DFT results

Formula, Space group, System, Functional, Remark, "Near-Fermi-level density of states (DOS, window half-width ≈ 0.2 eV) [states/eV per atom]"
MoTiN2, P-3m1, keeping the ZrMoN2 lattice, r2SCAN+rVV10, doubtful, 0.328